DFT results

Q: What does PBEsol ΔSCF on r2SCAN+rVV10 geometries give for a surface Pt atom (bonded to 9 Pt, and to F of the adsorbate; level with the adsorbate-free surface's top heavy atom; one of 2 alike) beside reacted ClF3 (split into ClF (on Pt) and 2 × F (on Pt)) on clean (111) surface of platinum (surface coverage 0.94 nm⁻²) (remark: its lab check passed, but had no case like this; other products may be lower)?
A: The Pt 4f7/2 BE (vs. EF, one-point calibration to experiment) is 71.21 eV and the binding energy offset of the platinum 4f7/2 photoemission peak from the substrate's own peak is 0.15 eV.